Formula & System & Method & Remark & Initial-state ΔBE(O 1s) vs. the O mean in the defect-free film [eV] & Initial-state chemical shift of the O 1s XPS binding energy from the same atom's defect-free value [eV] \\
\hline
amorphous InGaZnO4 of low density (5.24 g/cm³) & O atom (bonded to 1 In, 1 Ga and 1 Zn; 3.90 Å from the defect) at interstitial H (charge -1; as a hydroxyl; nearest metals Zn at 2.4 Å, Ga at 2.6 Å, In at 2.6 Å, In at 2.7 Å and Ga at 2.9 Å) & r2SCAN meta-GGA & not checked against measurements; a learned potential made the glass; metals trap two of the electrons, and in HSE06 such forms are almost never as stable as charge +1; without the cell's charged background, about 0.2 eV higher per unit of positive charge; with the core hole its sign may differ & -0.14 & 0.22 \\